DFT results

When the interface between Pt₂Si and GaN(101̄0) is calculated with r2SCAN with HSE06 band edges (remark: this method failed its lab check), the n-SBH is 0.63 eV and the p-SBH is 2.52 eV.
We ran r2SCAN with HSE06 band edges on the interface between LaC₂ and InGaAs₂(001) (remark: this method failed its lab check) and found that its n-SBH is -0.59 eV and its p-SBH is 1.11 eV.
We ran r2SCAN with HSE06 band edges on the interface between NiGe and InAlAs₂(110) (remark: this method failed a lab check: a barrier's change between two contacts on one III–V crystal; this method failed a lab check: a barrier's change between two nitrides or other such compounds on Si or Ge) and found that its n-SBH is 0.52 eV and its p-SBH is 0.84 eV.
We ran r2SCAN with HSE06 band edges on the interface between Re and InGaP₂(110) (remark: this method failed a lab check: a barrier's change between two contacts on one III–V crystal; this method failed a lab check: a barrier's change between two nitrides or other such compounds on Si or Ge) and found that its n-SBH is 0.40 eV and its p-SBH is 1.33 eV.
We ran r2SCAN+rVV10 with HSE06 band edges on P4/nmm ZrSiSe(001) on Pnma CaSnO3(010) (remark: this method failed a lab check: a barrier's change between two metals on one substrate) and found that its n-SBH is 1.75 eV and its p-SBH is 2.45 eV.
When the PdCoO₂(0001)/CdAs₂O₆(101̄2) interface is calculated with r2SCAN+rVV10 with HSE06 band edges (remark: this method failed a lab check: a barrier's change between two metals on one substrate), the n-SBH is 0.68 eV and the p-SBH is 3.54 eV.
We ran r2SCAN with HSE06 band edges on the interface between TaPd₂ and GaSb(110) (remark: this method failed its lab check) and found that its n-SBH is 0.35 eV and its p-SBH is 0.19 eV.
We ran r2SCAN with HSE06 band edges on the interface between HfMo₂ and Ge(001) (remark: this method failed its lab check) and found that its n-SBH is 0.40 eV and its p-SBH is 0.25 eV.
When the V₂C(110)/TiCoSb(110) interface is calculated with r2SCAN+rVV10 with HSE06 band edges (remark: this method failed a lab check: a barrier's change between two metals on one substrate), the n-SBH is 0.54 eV and the p-SBH is 0.86 eV.
We ran r2SCAN with HSE06 band edges on the interface between Lu₃Si₅ and Si(110), with Sn segregation (remark: this method failed its lab check) and found that its n-SBH is 0.67 eV and its p-SBH is 0.44 eV.
We ran r2SCAN with HSE06 band edges on the interface between NiSi and InGaP₂(001) (remark: this method failed a lab check: a barrier's change between two contacts on one III–V crystal; this method failed a lab check: a barrier's change between two nitrides or other such compounds on Si or Ge) and found that its n-SBH is 0.73 eV and its p-SBH is 1.00 eV.
We ran r2SCAN+rVV10 with HSE06 band edges on the Ni₃B(010)/SiGe(110) interface (remark: this method failed a lab check: a barrier's change between two metals on one substrate) and found that its n-SBH is 0.75 eV and its p-SBH is 0.26 eV.
We ran r2SCAN+rVV10 with HSE06 band edges on the ZrSi(010)/GeS(100) interface (remark: this method failed a lab check: a barrier's change between two metals on one substrate) and found that its n-SBH is 1.00 eV and its p-SBH is 0.69 eV.
When Pt3Ga on CdS(0001) is calculated with r2SCAN with HSE06 band edges (remark: this method failed its lab check), the n-SBH is 0.82 eV and the p-SBH is 1.34 eV.
We ran r2SCAN+rVV10 with HSE06 band edges on the ZrNi₃(0001)/rhombohedral LaAlO₃(0001) interface (remark: this method failed a lab check: a barrier's change between two metals on one substrate) and found that its n-SBH is 0.63 eV and its p-SBH is 4.62 eV.
When HfTiO₄ in contact with InGaAs₂ is calculated with r2SCAN with hybrid band edges (remark: a learned potential made the glass; this method failed its lab check), the CBO (HfTiO₄ relative to InGaAs₂) is 1.813 eV and the VBO (hole barrier) is 2.796 eV.
When the NiB(010)/orthorhombic perovskite BaTiO₃(100) interface is calculated with r2SCAN+rVV10 with HSE06 band edges (remark: this method failed a lab check: a barrier's change between two metals on one substrate), the n-SBH is 0.41 eV and the p-SBH is 3.10 eV.
We ran r2SCAN+rVV10 with HSE06 band edges on the hexagonal C(0001)/PbZrO₃(100) interface (remark: this method failed a lab check: a barrier's change between two metals on one substrate) and found that its n-SBH is 2.48 eV and its p-SBH is 1.05 eV.
When the LiGa(110)/ScPtSb(110) interface is calculated with r2SCAN+rVV10 with HSE06 band edges (remark: this method failed a lab check: a barrier's change between two metals on one substrate), the n-SBH is 0.45 eV and the p-SBH is 0.32 eV.
When TiSi2 on Si(111), with segregated Y is calculated with r2SCAN with HSE06 band edges (remark: this method failed its lab check), the n-SBH is 0.34 eV and the p-SBH is 0.78 eV.
We ran r2SCAN+rVV10 with HSE06 band edges on the ZrS(001)/PtS₂(0001) interface (remark: this method failed a lab check: a barrier's change between two metals on one substrate) and found that its n-SBH is 0.39 eV and its p-SBH is 0.81 eV.
When ScAu on diamond(001) is calculated with r2SCAN with HSE06 band edges (remark: this method failed its lab check), the n-SBH is 4.37 eV and the p-SBH is 0.93 eV.
We ran r2SCAN with HSE06 band edges on RuO2 on Ge(001) (remark: this method failed its lab check) and found that its n-SBH is 0.24 eV and its p-SBH is 0.41 eV.
When the interface between LaCu₂ and 3C-SiC(001) is calculated with r2SCAN with HSE06 band edges (remark: this method failed its lab check), the n-SBH is 0.83 eV and the p-SBH is 1.39 eV.